DFT results

an MFM capacitor at V = 0 (film: Pca21 Hf₀.₅Zr₀.₅O₂ (001), both electrodes: TiN (111) with Ti termination) (8 cation planes thick, ordered alloy, rock-salt TiN strained to fit the film, abrupt single-domain model, polarization counted from cubic fluorite, with Hf in place of all the outermost cations at its top interface, polarized toward the top interface) was studied in PBEsol with a finer k-mesh on r²SCAN+rVV10 geometries (remark: the same calculation in HSE06 missed its lab check), where its electron barrier Φe at the interface with negative bound polarization charge equals 0.75 eV, its electron barrier Φe at the interface with positive bound polarization charge equals 0.85 eV, its hole Schottky barrier height with polarization pointing away from the interface equals 3.32 eV and its hole Schottky barrier height with polarization pointing toward the interface equals 3.21 eV.

a shorted capacitor of tetragonal (P4mm) PbTiO3 (001) on SrO-ended SrRuO3(001) and under Ir(001) (17 cation planes thick, ending in TiO2, cubic perovskite SrRuO3 and fcc Ir strained to fit the film, abrupt single-domain model, polarized away from the top interface) was studied in r²SCAN+rVV10 (remark: the same calculation in HSE06 missed its lab check; carriers spilled into the film in r2SCAN+rVV10, so barriers and fields reflect a pinned band edge, not the interface), where its electron barrier Φe at the interface with negative bound polarization charge equals 0.56 eV, its electron barrier Φe at the interface with positive bound polarization charge equals -0.37 eV, its hole Schottky barrier height with polarization pointing away from the interface equals 1.45 eV and its hole Schottky barrier height with polarization pointing toward the interface equals 2.38 eV.

Within PBEsol on r²SCAN+rVV10 geometries, a zero-bias MIM junction of FE ZrO₂(111) (Pca2_1) with Ru(0001) on both sides (6 cation planes thick, hcp Ru strained to fit the film, abrupt single-domain model, polarization counted from cubic fluorite, with 1 O added for each outermost cation at its top interface, polarized away from the top interface) (remark: the same calculation in HSE06 missed its lab check) is found to have an electron barrier Φe at the interface with negative bound polarization charge of 2.10 eV, an electron barrier Φe at the interface with positive bound polarization charge of 1.66 eV, a hole Schottky barrier height with polarization pointing away from the interface of 1.72 eV and a hole Schottky barrier height with polarization pointing toward the interface of 2.16 eV.

Within r²SCAN+rVV10, a shorted capacitor of wurtzite AlN (0001) between Pt(111) electrodes (8 cation planes thick, fcc Pt strained to fit the film, abrupt single-domain model, with 1/3 N added for each outermost cation at its top interface, polarized away from the top interface) (remark: the same calculation in HSE06 missed its lab check; an electrode reconstructed) is found to have an electron barrier Φe at the interface with negative bound polarization charge of 2.60 eV, an electron barrier Φe at the interface with positive bound polarization charge of 3.52 eV, a hole Schottky barrier height with polarization pointing away from the interface of 2.36 eV and a hole Schottky barrier height with polarization pointing toward the interface of 1.43 eV.

Within PBEsol with a finer k-mesh on r²SCAN+rVV10 geometries, a wurtzite AlN(0001) capacitor with short-circuited Cr(001) electrodes (thickness 8 cation planes, bcc-Cr strained in plane to the ferroelectric, atomically sharp interfaces, monodomain) (remark: the same calculation in HSE06 missed its lab check; sensitive to spin) is found to have an electron barrier Φe at the interface with negative bound polarization charge of 1.93 eV, an electron barrier Φe at the interface with positive bound polarization charge of 1.94 eV, a hole Schottky barrier height with polarization pointing away from the interface of 2.30 eV and a hole Schottky barrier height with polarization pointing toward the interface of 2.29 eV.

a zero-bias MIM junction of FE HfO₂(001) (Pca2_1) with Mo(110) on both sides (8 cation planes thick, bcc Mo strained to fit the film, abrupt single-domain model, polarization counted from cubic fluorite, with 1/2 H added for each outermost cation at its top interface, polarized toward the top interface) was studied in PBEsol with a finer k-mesh on r²SCAN+rVV10 geometries (remark: the same calculation in HSE06 missed its lab check), where its electron barrier Φe at the interface with negative bound polarization charge equals 1.65 eV, its electron barrier Φe at the interface with positive bound polarization charge equals 1.96 eV, its hole Schottky barrier height with polarization pointing away from the interface equals 2.75 eV and its hole Schottky barrier height with polarization pointing toward the interface equals 2.43 eV.

a shorted capacitor of wurtzite AlN (0001) between Ag(001) electrodes (8 cation planes thick, fcc Ag strained to fit the film, abrupt single-domain model) was studied in PBEsol on r²SCAN+rVV10 geometries (remark: the same calculation in HSE06 missed its lab check; the electrode is strained by up to 7.0%; an electrode reconstructed), where its electron barrier Φe at the interface with negative bound polarization charge equals 3.42 eV, its electron barrier Φe at the interface with positive bound polarization charge equals 2.05 eV, its hole Schottky barrier height with polarization pointing away from the interface equals 0.76 eV and its hole Schottky barrier height with polarization pointing toward the interface equals 2.13 eV.

Within PBEsol on r²SCAN+rVV10 geometries, a zero-bias MIM junction of FE ZrO₂(111) (Pca2_1) with Co(0001) on both sides (6 cation layers, hexagonal close-packed Co strained into lattice match with the film, sharp-interface monodomain model, P relative to Fm-3m fluorite) (remark: the same calculation in HSE06 missed its lab check; an electrode reconstructed) is found to have an electron barrier Φe at the interface with negative bound polarization charge of 1.21 eV, an electron barrier Φe at the interface with positive bound polarization charge of 1.23 eV, a hole Schottky barrier height with polarization pointing away from the interface of 2.59 eV and a hole Schottky barrier height with polarization pointing toward the interface of 2.57 eV.

a short-circuited TiN(111)/Al₀.₆₇Sc₀.₃₃N(0001)/TiN(111) capacitor with a wurtzite film and Ti-terminated electrodes (8 cation planes thick, ordered alloy with zigzag chains of the rarer cation, rock-salt TiN strained to fit the film, single domain, with 1/3 O added for each outermost cation at its top interface, polarized away from the top interface) was studied in PBEsol with a finer k-mesh on r²SCAN+rVV10 geometries (remark: the same calculation in HSE06 missed its lab check; the electrode is strained by up to 5.6%; an interface reacted; sensitive to spin; carriers spilled into the film in r2SCAN+rVV10, so barriers and fields reflect a pinned band edge, not the interface), where its electron barrier Φe at the interface with negative bound polarization charge equals -0.31 eV, its electron barrier Φe at the interface with positive bound polarization charge equals 1.56 eV, its hole Schottky barrier height with polarization pointing away from the interface equals 3.27 eV and its hole Schottky barrier height with polarization pointing toward the interface equals 1.40 eV.

Within HSE06 band edges on the r²SCAN+rVV10 line-up, a short-circuited oxide capacitor of tetragonal BaTiO₃ (001) (P4mm) on SrRuO₃(001) and under SrVO₃(001), both electrodes with SrO termination (17 cation planes thick, ending in TiO2, cubic perovskite SrRuO3 and cubic perovskite SrVO3 strained to fit the film, abrupt single-domain model, polarized away from the top interface, reached by spontaneous reversal from the opposite polarity) (remark: this method missed its lab check; sensitive to spin; a band edge is near the Fermi level in r2SCAN+rVV10, so carriers may spill into the film) is found to have an electron barrier Φe at the interface with negative bound polarization charge of 0.94 eV, an electron barrier Φe at the interface with positive bound polarization charge of 0.58 eV, a hole Schottky barrier height with polarization pointing away from the interface of 2.39 eV and a hole Schottky barrier height with polarization pointing toward the interface of 2.74 eV.

a wurtzite Al₀.₆₇Sc₀.₃₃N(0001) capacitor with short-circuited Mo(110) electrodes (8 cation planes thick, ordered alloy with zigzag chains of the rarer cation, bcc Mo strained to fit the film, abrupt single-domain model, with Al in place of all the outermost cations at its top interface, polarized away from the top interface) was studied in TASK on r²SCAN+rVV10 geometries (remark: the same calculation in HSE06 missed its lab check), where its electron barrier Φe at the interface with negative bound polarization charge equals 1.36 eV, its electron barrier Φe at the interface with positive bound polarization charge equals 1.81 eV, its hole Schottky barrier height with polarization pointing away from the interface equals 2.67 eV and its hole Schottky barrier height with polarization pointing toward the interface equals 2.22 eV.

Within r²SCAN+rVV10, a T-phase (P4mm) PbZr₀.₅Ti₀.₅O₃ (001) layer between two grounded Cr (001) contacts (17 cation planes thick, ending in PbO, ordered alloy, bcc Cr strained to fit the film, abrupt single-domain model) (remark: the same calculation in HSE06 missed its lab check; sensitive to spin; a band edge is near the Fermi level in r2SCAN+rVV10, so carriers may spill into the film; electrons in the film probably pin an interface's barrier) is found to have an electron barrier Φe at the interface with negative bound polarization charge of 0.12 eV, an electron barrier Φe at the interface with positive bound polarization charge of 0.33 eV, a hole Schottky barrier height with polarization pointing away from the interface of 2.69 eV and a hole Schottky barrier height with polarization pointing toward the interface of 2.48 eV.

Within PBEsol on r²SCAN+rVV10 geometries, an MFM capacitor at V = 0 (film: Pca21 Hf₀.₅Zr₀.₅O₂ (001), both electrodes: IrO₂ (100) with O termination) (8 cation planes thick, ordered alloy, rutile IrO2 strained to fit the film, abrupt single-domain model, polarization counted from cubic fluorite, with 1/2 O removed and 1/2 F added for each outermost cation at its top interface, polarized away from the top interface) (remark: the same calculation in HSE06 missed its lab check) is found to have an electron barrier Φe at the interface with negative bound polarization charge of 2.36 eV, an electron barrier Φe at the interface with positive bound polarization charge of 1.24 eV, a hole Schottky barrier height with polarization pointing away from the interface of 1.66 eV and a hole Schottky barrier height with polarization pointing toward the interface of 2.78 eV.

Within RPBE on r²SCAN+rVV10 geometries, an MFM capacitor at V = 0 (film: Pca21 Hf₀.₅Zr₀.₅O₂ (001), both electrodes: TaN (111) with Ta termination) (8 cation planes thick, ordered alloy, rock-salt TaN strained to fit the film, abrupt single-domain model, polarization counted from cubic fluorite, with 1/2 O removed and 1/2 N added for each outermost cation at its top interface, polarized away from the top interface) (remark: the same calculation in HSE06 missed its lab check; an electrode reconstructed) is found to have an electron barrier Φe at the interface with negative bound polarization charge of 1.21 eV, an electron barrier Φe at the interface with positive bound polarization charge of 1.66 eV, a hole Schottky barrier height with polarization pointing away from the interface of 2.96 eV and a hole Schottky barrier height with polarization pointing toward the interface of 2.50 eV.

a T-phase (P4mm) PbZr₀.₅Ti₀.₅O₃ (001) layer between two grounded Rh (001) contacts (thickness 17 cation planes, PbO termination, alloy modelled as an ordered structure, fcc Rh electrodes lattice-matched to the film, single-domain) was studied in PBEsol on r²SCAN+rVV10 geometries (remark: the same calculation in HSE06 missed its lab check; the electrode is strained by up to 6.0%; an interface reacted), where its electron barrier Φe at the interface with negative bound polarization charge equals 1.02 eV, its electron barrier Φe at the interface with positive bound polarization charge equals 1.05 eV, its hole Schottky barrier height with polarization pointing away from the interface equals 1.37 eV and its hole Schottky barrier height with polarization pointing toward the interface equals 1.34 eV.

Within spin-polarized r²SCAN+rVV10 on geometries relaxed without spin, an MFM capacitor at V = 0 (film: Pca21 ZrO₂ (001), both electrodes: TiN (111) with Ti termination) (8 cation planes thick, rock-salt TiN strained to fit the film, abrupt single-domain model, polarization counted from cubic fluorite, with 1/2 H added for each outermost cation at its top interface, polarized away from the top interface) (remark: the same calculation in HSE06 missed its lab check; a band edge is near the Fermi level in r2SCAN+rVV10, so carriers may spill into the film; electrons in the film probably pin an interface's barrier) is found to have an electron barrier Φe at the interface with negative bound polarization charge of 0.70 eV, an electron barrier Φe at the interface with positive bound polarization charge of 0.26 eV, a hole Schottky barrier height with polarization pointing away from the interface of 3.73 eV and a hole Schottky barrier height with polarization pointing toward the interface of 4.17 eV.